First-principles data

We ran PBEsol on HSE06 geometries on a substitutional rhodium impurity at the hafnium site in monoclinic HfO<sub>2</sub> (charge 0, spin 1/2, about C1 symmetry, nucleus: O with 1 Rh at 1.91 Å and 2 Hf at 2.09 to 2.16 Å, 1.91 Å from the atom with the most spin) and found that its Fermi contact hyperfine coupling a<sub>iso</sub> of ¹⁷O is -5.46 MHz, its ¹⁷O anisotropic HFCC A<sub>aniso</sub> (A∥ = A<sub>iso</sub> + 2A_aniso) is -19.7 MHz, its C<sub>Q</sub>(¹⁷O) is -5.26 MHz and its spin-up minus spin-down electron count in the atom's Voronoi cell is 0.124 electrons.
We ran r2SCAN on HSE06 geometries on Mg on Al's site next to N on O's site in alpha-Al2O3 (R-3c) (charge +1, spin 1/2, about C1 symmetry, nucleus: O with 4 Al at 1.84 to 2.01 Å, 2.59 Å from the atom with the most spin) (remark: in a test radical the isotropic part was over 25% off the all-electron value) and found that its Fermi contact hyperfine coupling a<sub>iso</sub> of ¹⁷O is -13.6 MHz and its ¹⁷O anisotropic HFCC A<sub>aniso</sub> (A∥ = A<sub>iso</sub> + 2A_aniso) is -8.01 MHz.
We ran r2SCAN on HSE06 geometries on a substitutional technetium impurity at the titanium site in tetragonal TiSrO<sub>3</sub> (I4/mcm) (charge 0, spin 3/2, about C1 symmetry, nucleus: O with 1 Ti at 1.92 Å, 1 Tc at 1.99 Å and 3 Sr at 2.71 to 2.78 Å, 1.99 Å from the atom with the most spin, mean of 2 alike) (remark: some of the distortion may be the host's own; in a test radical the isotropic part was over 25% off the all-electron value) and found that its Fermi contact hyperfine coupling a<sub>iso</sub> of ¹⁷O is -2.09 MHz and its ¹⁷O anisotropic HFCC A<sub>aniso</sub> (A∥ = A<sub>iso</sub> + 2A_aniso) is 1.88 MHz.
We ran HSE06 on the nitrogen-sodium pair (N<sub>O</sub>–Na<sub>i</sub>) in α-quartz SiO<sub>2</sub> (P3<sub>2</sub>21) (charge +1, spin 1/2, about C1 symmetry, nucleus: O with 2 Si at 1.61 Å, 2.67 Å from the atom with the most spin) and found that its Fermi contact hyperfine coupling a<sub>iso</sub> of ¹⁷O is -11.4 MHz, its ¹⁷O anisotropic HFCC A<sub>aniso</sub> (A∥ = A<sub>iso</sub> + 2A_aniso) is -4.48 MHz, its C<sub>Q</sub>(¹⁷O) is -5.28 MHz, its EFG asymmetry parameter η is 0.17, its spin-up minus spin-down electron count in the atom's Voronoi cell is 0.024 electrons and its integrated s spin density inside the atomic PAW sphere is 0.002 electrons.
We ran DD-PBE0 on HSE06 geometries on the hafnium-vacancy pair (Hf<sub>Y</sub>–Va<sub>O</sub>) in bixbyite Y<sub>2</sub>O<sub>3</sub> (charge 0, spin 1/2, on the Y site with 6 O at a mean 2.28 Å, about C1 symmetry, nucleus: O with 4 Y at 2.23 to 2.26 Å, 2.24 Å from the atom with the most spin) and found that its Fermi contact hyperfine coupling a<sub>iso</sub> of ¹⁷O is -7.29 MHz, its ¹⁷O anisotropic HFCC A<sub>aniso</sub> (A∥ = A<sub>iso</sub> + 2A_aniso) is -2.22 MHz, its C<sub>Q</sub>(¹⁷O) is -0.73 MHz and its spin-up minus spin-down electron count in the atom's Voronoi cell is 0.056 electrons.
When the hafnium-lanthanum pair (Hf<sub>Zr</sub>–La<sub>Zr</sub>) in monoclinic ZrO<sub>2</sub> (P2<sub>1</sub>/c) (charge 0, spin 1/2, about C1 symmetry, nucleus: O with 1 Hf at 2.04 Å, 1 O at 2.11 Å, 1 Zr at 2.12 Å and 1 La at 2.38 Å, with the most spin) is calculated with DD-PBE0 on HSE06 geometries (remark: a lower, rearranged state exists), the Fermi contact hyperfine coupling a<sub>iso</sub> of ¹⁷O is -52.5 MHz, the ¹⁷O anisotropic HFCC A<sub>aniso</sub> (A∥ = A<sub>iso</sub> + 2A_aniso) is -77.7 MHz, the C<sub>Q</sub>(¹⁷O) is -7.81 MHz and the spin-up minus spin-down electron count in the atom's Voronoi cell is 0.471 electrons.
We ran r2SCAN on HSE06 geometries on the lanthanum-hydrogen pair (La<sub>Zr</sub>–H<sub>i</sub>) in tetragonal ZrSiO<sub>4</sub> (I4<sub>1</sub>/amd) (charge +2, spin 1, about C1 symmetry, nucleus: O with 1 Si at 1.66 Å and 2 Zr at 2.23 to 2.31 Å, 7.93 Å from the atom with the most spin) (remark: the defect's images may have set the spin's place; in a test radical the isotropic part was over 25% off the all-electron value) and found that its Fermi contact hyperfine coupling a<sub>iso</sub> of ¹⁷O is -36.8 MHz and its ¹⁷O anisotropic HFCC A<sub>aniso</sub> (A∥ = A<sub>iso</sub> + 2A_aniso) is -31.7 MHz.
We ran HSE06 on a substitutional vanadium impurity at the titanium site in rutile TiO<sub>2</sub> (charge 0, spin 1/2, about C2v symmetry, nucleus: O with 2 Ti at 1.89 Å and 1 V at 2.16 Å, 2.16 Å from the atom with the most spin) (remark: its structure isn't quite that of the measured centre) and found that its Fermi contact hyperfine coupling a<sub>iso</sub> of ¹⁷O is 0.64 MHz, its ¹⁷O anisotropic HFCC A<sub>aniso</sub> (A∥ = A<sub>iso</sub> + 2A_aniso) is -0.34 MHz, its C<sub>Q</sub>(¹⁷O) is -1.87 MHz, its EFG asymmetry parameter η is 0.61, its spin-up minus spin-down electron count in the atom's Voronoi cell is -0.003 electrons and its p-orbital spin population in the atom's PAW sphere is -0.005 electrons.
When the silver-tin pair (Ag<sub>Zn</sub>–Sn<sub>Zn</sub>) in wurtzite ZnO (P6<sub>3</sub>mc) (charge +2, spin 1/2, about C1 symmetry, nucleus: O with 3 Zn at 1.98 Å and 1 Ag at 2.15 Å, 2.15 Å from the atom with the most spin) is calculated with DD-PBE0 on HSE06 geometries, the Fermi contact hyperfine coupling a<sub>iso</sub> of ¹⁷O is -45.2 MHz, the ¹⁷O anisotropic HFCC A<sub>aniso</sub> (A∥ = A<sub>iso</sub> + 2A_aniso) is -37.3 MHz, the C<sub>Q</sub>(¹⁷O) is -4.00 MHz and the spin-up minus spin-down electron count in the atom's Voronoi cell is 0.223 electrons.
We ran DD-PBE0 on HSE06 geometries on the gallium-lithium pair (Ga<sub>Mg</sub>–Li<sub>Mg</sub>) in rocksalt MgO (charge +1, spin 1/2, about Cs symmetry, nucleus: O with 6 Mg at 2.08 to 2.15 Å, 2.92 Å from the atom with the most spin, mean of 2 alike) (remark: HSE06, which gave the structure, may spread the hole too far) and found that its Fermi contact hyperfine coupling a<sub>iso</sub> of ¹⁷O is -3.26 MHz, its ¹⁷O anisotropic HFCC A<sub>aniso</sub> (A∥ = A<sub>iso</sub> + 2A_aniso) is -6.15 MHz, its C<sub>Q</sub>(¹⁷O) is -0.88 MHz and its spin-up minus spin-down electron count in the atom's Voronoi cell is 0.033 electrons.
When the aluminum-hydrogen pair (Al<sub>Si</sub>–H<sub>i</sub>) in zircon-type HfSiO<sub>4</sub> (charge -1, spin 1/2, about C1 symmetry, nucleus: O with 1 Al at 1.75 Å, 1 H at 1.90 Å and 2 Hf at 2.04 to 2.20 Å, 1.9 Å from the atom with the most spin) is calculated with PBEsol on HSE06 geometries (remark: this charge is never the stable one), the Fermi contact hyperfine coupling a<sub>iso</sub> of ¹⁷O is -54.3 MHz, the ¹⁷O anisotropic HFCC A<sub>aniso</sub> (A∥ = A<sub>iso</sub> + 2A_aniso) is -19.7 MHz, the C<sub>Q</sub>(¹⁷O) is 0.72 MHz and the spin-up minus spin-down electron count in the atom's Voronoi cell is 0.120 electrons.
We ran HSE06 on the yttrium-yttrium pair (Y<sub>Zr</sub>–Y<sub>Zr</sub>) in ZrHfO<sub>4</sub> (Pc) (polar orthorhombic phase, Hf and Zr in alternate (001) planes, charge -1, spin 1/2, about C1 symmetry, nucleus: O with 2 Hf at 2.09 to 2.12 Å and 1 Zr at 2.22 Å, 2.71 Å from the atom with the most spin) (remark: this charge is never the stable one) and found that its Fermi contact hyperfine coupling a<sub>iso</sub> of ¹⁷O is -8.47 MHz, its ¹⁷O anisotropic HFCC A<sub>aniso</sub> (A∥ = A<sub>iso</sub> + 2A_aniso) is -9.01 MHz, its C<sub>Q</sub>(¹⁷O) is 0.88 MHz, its EFG asymmetry parameter η is 0.64, its spin-up minus spin-down electron count in the atom's Voronoi cell is 0.051 electrons and its integrated s spin density inside the atomic PAW sphere is 0.001 electrons.